Simulation summary

According to PET-OMat-S (machine-learned potential), TaNbPt4 (Cmmm, No. 65) has a volume of 16.5 Å³ per atom.

At the EAM (force field) level, Co3PdNi6 (P21/m, No. 11) shows a shear modulus (Hill average) of 66.46 GPa, a Young's modulus (Hill average) of 176.4 GPa, a Poisson's ratio (Hill average) of 0.328, a longitudinal speed of sound in a polycrystal of 5.297 km/s, a transverse speed of sound in a polycrystal of 2.683 km/s and an elastic Debye temperature of 397.5 K.